First-principles data

[r2SCAN+rVV10//rev-vdW-DF2] AlBrI₂ on aluminum-terminated D0₂₃-structured ZrAl₃(110) (remark: the same calculation in rev-vdW-DF2 missed its lab check; some starts fell apart, so it may be short-lived): chemisorption or physisorption energy (negative if bound) = -2.66 eV, formation energy taking Al(s), HBr(g), HI(g) and H₂(g) as the reference states = -5.59 eV
[transition-state theory with Eckart tunneling on ωB97M-V//ωB97X-D3(BJ)] gas-phase ligand exchange Ti(N(CH3)2)3Cp + Al(CH3)3 → Ti(N(CH3)2)2(CH3)Cp + Al(N(CH3)2)(CH3)2 (remark: not checked against measurements; overstated, as the saddle lies below the reactants): decadic logarithm of the fraction of reactive collisions in the infinite-pressure limit at 100 °C = -8.7, decadic logarithm of the fraction of reactive collisions in the infinite-pressure limit at 200 °C = -8.6, decadic logarithm of the fraction of reactive collisions in the infinite-pressure limit at 300 °C = -8.5, decadic logarithm of the fraction of reactive collisions in the infinite-pressure limit at 400 °C = -8.4
[binary-encounter-Bethe (BEB) theory on Hartree-Fock orbitals with an ωB97M-V threshold] gaseous MnCp(CO)2(N2), name: dicarbonyl(cyclopentadienyl)(dinitrogen)manganese (remark: not checked against measurements): total electron-impact ionization cross section at 8 eV = 0.0717 Å², total electron-impact ionization cross section at 10 eV = 0.526 Å², total electron-impact ionization cross section at 12 eV = 1.34 Å², total electron-impact ionization cross section at 15 eV = 2.60 Å², total electron-impact ionization cross section at 20 eV = 5.90 Å², total electron-impact ionization cross section at 30 eV = 12.4 Å²
[r2SCAN+rVV10] aminated m-HfO₂(001) (3.8 μ-NH₂ nm⁻², 3.8 μ-OH nm⁻²), C atom (in C7H5CoO2; bonded to H, 2 C and Co; one of 5 alike) of reacted CoCp(CO)2 (turned into C7H7CoNO2 (with NH2 from the slab, on Hf)), θ = 0.95 nm⁻² (remark: the surface is metastable, as it has a lower form; other products may be lower): bond distance R(C–H) = 1.08 angstrom, smallest bond length d(C–C) = 1.41 angstrom, longest C–C bond length = 1.43 angstrom, bond distance R(C–Co) = 2.10 angstrom, z − z(top heavy atom of the adsorbate-free surface) = 4.2 angstrom
[DFT-r2SCAN] amorphous Ga-Zn oxide (Ga:Zn = 2:1), O atom (neighbours Ga at 1.87 Å (which has 4 O), Ga at 1.89 Å (4 O), Ga at 1.92 Å (3 O); 3.18 Å from the defect) at an O vacancy holding one H (charge 0; as H on metal; the missing O was bonded to 2 Ga and 1 Zn; nearest metals Ga at 1.8 Å, Ga at 2.0 Å, Zn at 2.4 Å, Ga at 3.6 Å and Ga at 3.6 Å) (remark: not checked against measurements; a learned potential made the glass; it may ionize in a larger cell; this form is never the stable one in HSE06): A_iso(¹⁷O) = -95.0 MHz, principal value of A(¹⁷O) with the smallest magnitude = -87.0 MHz, intermediate-magnitude ¹⁷O A-tensor principal component = -88.0 MHz, largest-magnitude ¹⁷O A-tensor principal component = -109 MHz
[DFT-r2SCAN] TaN in P6̄m2, V_N–Cl complex, Cl adjacent to 6 Ta and 8 N, including the cost of creating the vacancy, HCl as Cl source with H₂ as by-product, elemental reservoir for the removed N (remark: not checked against measurements): energy of solution ΔE_sol (ZPE not included) = 6.68 eV, E_sol (with ZPE) = 6.71 eV
[ωB97M-V//ωB97X-D3(BJ)] gaseous MoCl5(py), name: pentachloro(pyridine)molybdenum: energy change on structural relaxation of the cation after vertical ionization = -0.18 eV, energy change of the anion on relaxation from the neutral geometry = -0.31 eV
[HSE06-D3(BJ)//r2SCAN+rVV10] a-SiO₂ with 4.1 F atoms/nm², etch step (*O)2SiF2 + NF3(g) → (*O)SiF3 + *ONF2 (NF3 breaking the Si-O back bond), fourfold-coordinated Si, initially 1.56/1.58 Å from its F neighbors and 1.60/1.61 Å from its O neighbors, 1.61 Å bond dissociates, 1.45 nm² simulation cell (remark: not checked against measurements; one patch of a glass that a learned potential made; one site of one small amorphous model; the surface is metastable, as it has a lower form): E_ads of the reactant (negative if bound) = -0.20 eV, ΔE (separated reactants → product) = -0.19 eV, net energy change from non-interacting reactants to product at the preferred site among those tested = -0.30 eV